First-principles data

monoclinic Sn4SiGeN8 (Pm) by DFT-PBE -> theoretical VBM–CBM gap 0.66 eV
orthorhombic Ga2InSb3 (Imm2) by DFT-PBE (remark: doubtful) -> ΘD (elastic) 220.3 K
monoclinic ordered GaP0.5As0.5 (Cm), +3% equibiaxial strain in (001) by DFT-PBE -> energy difference ΔE with respect to the unstrained lattice 15.69 meV atom⁻¹, ⟨σ∥⟩ (tension positive) 3.719 GPa
hexagonal VNb3N4 (P-6m2) by RPBE -> theoretical VBM–CBM gap 0.00 eV